* alpha-quartz silica (space group P3$_2$21), pair made of the O self-interstitial and a Ge dopant on a Si site ($\mathrm{O_{i}}$–$\mathrm{Ge_{Si}}$), charge -1, spin 1/2, about C1 symmetry, nucleus: O with 1 Si at 1.79 Å, 1 Ge at 1.81 Å and 1 O at 2.04 Å, part of the defect, 2.04 Å from the atom with the most spin: PBEsol on HSE06 geometries isotropic ¹⁷O hyperfine coupling a -8.28 MHz, axial ¹⁷O hyperfine coupling b (A∥ = a + 2b) -77.0 MHz, quadrupole coupling eQVzz/h of ¹⁷O 6.78 MHz, net spin on the atom (in its Voronoi cell) 0.465 electrons
* monoclinic HfO2 (space group P21/c), W on Hf's site, charge +1, spin 1/2, about C1 symmetry, nucleus: O with 1 W at 2.05 Å and 3 Hf at 2.18 to 2.29 Å, 2.05 Å from the atom with the most spin: r²SCAN on HSE06 geometries (remark: in a test radical the isotropic part was over 25% off the all-electron value) isotropic ¹⁷O hyperfine coupling a -1.91 MHz, axial ¹⁷O hyperfine coupling b (A∥ = a + 2b) -3.24 MHz